DFT results

HSE06@PBE predicts that a two-dimensional structure of ordered Sn0.5Ge0.5S (No. 26) (1 layer) (remark: doubtful) has a valence band maximum below the vacuum level of 5.0 eV. GGA-PBEsol gives Al4CuZnO8 (No. 216) a volume of 9 Å³/atom. vdW-DF predicts that MoWS2Te2 (No. 6) (remark: doubtful: it relaxed to a cell whose proportions differ from the given one's by over 8%) has a N(E) within ~0.4 eV of E_F of 0.328 states/eV per atom. GGA-PBE gives HfO2 (1 0 0) (No. 137) (3.6 Å film) a valence band maximum below the vacuum level of 6.2 eV. GGA-PBEsol gives SnAgNi2 (1 1 0) (No. 225) (6.5 Å film) a surface energy per unit area of 1.3 J m-2. AM05 gives ordered Sn0.3Ge0.7 (No. 8) a N(E) within ~0.4 eV of E_F of 0.108 states/eV per atom. PW91 predicts that CuPt-ordered Ga0.5Al0.5As (11-20) (14.0 Å film) has a calculated direct band gap of 1.151 eV. GGA-PBEsol predicts that BaGe3 (10-11) (No. 194) (3.8 Å film) has an average distance from each atom to its closest neighbor of 2.717 Å, a film thickness (nucleus to nucleus) of 2.616 Å and a minimum distance between any two atoms of 2.539 Å. GGA-PBE predicts that GaInPSb (No. 160) has an a of 4.286 Å, a lattice parameter c of 21.43 Å, a ρ of 4.929 g cm⁻³, an average distance from each atom to its closest neighbor of 2.594 Å and a minimum distance between any two atoms of 2.558 Å. MACE-MPA-0 (machine-learned potential) gives a neutral W self-interstitial (W(i)) in Al2WHf3C2 (No. 156) (32-atom cell, from the pure elements) an E_form of 1.7 eV. rev-vdW-DF2 gives PtSnS2Se2 (No. 6) a harmonic average of the effective mass of holes over crystal directions of 0.342 m₀. MACE-MPA-0 (machine-learned potential) gives ZrScAgHg5 (Amm2) a volume of 22 Å³/atom. r²SCAN predicts that ordered ThSi0.5Ge0.5 (0 1 0) (No. 26) (11.7 Å film) has an average distance from each atom to its closest neighbor of 2.870 Å, a film thickness (nucleus to nucleus) of 10.24 Å and a minimum distance between any two atoms of 2.638 Å. GGA-PBEsol predicts that Co (No. 225) has an a of 3.462 Å, a ρ of 9.433 g cm⁻³, an average distance from each atom to its closest neighbor of 2.448 Å and a minimum distance between any two atoms of 2.448 Å. When it is measured, a = 3.545 Å (fcc, bulk) and the density is 8.7 g/cm³ (α, fcc, high-temperature phase). HSE gives ordered InP0.5As0.5 (0 0 1) (No. 198) (7.4 Å film) (remark: doubtful: the cells may differ in a second way, such as a distortion that only some of them made, so their differences needn't come from the stated change) a valence band maximum below the vacuum level of 5.7 eV. LDA predicts that WHfC (No. 156) (remark: doubtful: it includes the strain energy of another functional's geometry) has a ΔH_f of -0.4 eV atom⁻¹. r²SCAN predicts that SnSi2CGe2 (No. 156) has a volume of 19 Å³/atom. GGA-PBE gives In substituting for Ge (site 2 of 2) in 4H-Ge (P63/mmc) (3.12% In) a calculated gap between the highest occupied and lowest unoccupied levels of 0.000 eV. r²SCAN predicts that a neutral missing P atom (V(P)) in AlInPSb (No. 160) (28-atom cell) (remark: doubtful) has a total spin magnetic moment of the cell of 0.256 Bohr magnetons and a largest atomic spin magnetic moment of 0.023 Bohr magnetons. SevenNet-l3i5 (machine-learned potential) predicts that Pt2Mo-type Ni2Mo (0 0 1) (11.4 Å film) has a surface energy per unit area of 2.6 J m-2. GGA-PBE gives Na3SbO3 (I-43m) (remark: doubtful: it includes the strain energy of another functional's geometry) a ΔH_f of -1.6 eV atom⁻¹. GGA-PBE predicts that Ag4Mg3Li (No. 229) has a ρ of 5.890 g cm⁻³, an average distance from each atom to its closest neighbor of 2.861 Å, an a of 6.606 Å, a Mg–neighbour distance averaged over the 8 closest atoms of 2.861 Å and a Li–neighbour distance averaged over the 8 closest atoms of 2.861 Å. LAK predicts that Al12Mo2NbTa (No. 47) has a N(E) within ~0.4 eV of E_F of 0.357 states/eV per atom. rev-vdW-DF2 gives TaMoN2 (P-3m1) a N(E) within ~0.2 eV of E_F of 0.390 states/eV per atom and a mean carrier speed at the Fermi energy of 6.201 10⁵ m/s.